First-principles data

The (0001) surface of CaSn2Bi2 (space group R-3m) (8.9 Å film) was studied in DFT-HSE06, where its calculated minimum direct energy gap equals 0.491 eV.